Cu [Fm-3m], solute Mn on the (100) surface, unreconstructed, with the step along [011], on the vicinal (9 -1 1) surface with terraces 11.4 Å wide, one Mn per 7.6 Å of step, with Mn attached to the step as an adatom | r2SCAN+rVV10 on rescaled PBEsol geometries | magnetic moment of Mn 4.3 μB